formula, symmetry, functional, result
Sn3Sb2Te2, #166, r²SCAN, calculated density 6.67 g cm⁻³; formation energy with respect to competing phases 87 meV atom⁻¹; density of states at the Fermi level 0.44 per eV per atom
Cu2Nb4O11, #9, r2SCAN+U, calculated density 5.30 g cm⁻³; formation energy with respect to competing phases 31 meV atom⁻¹
W2MoS6, #156, r2SCAN+rVV10, calculated density 6.69 g cm⁻³; formation energy with respect to competing phases 1 meV atom⁻¹; cohesive energy 5.52 eV/atom
CsCu2Au3, P6/mmm, r²SCAN, calculated density 11.19 g cm⁻³; formation energy with respect to competing phases 136 meV atom⁻¹; cohesive energy 3.18 eV/atom; density of states at the Fermi level 0.20 per eV per atom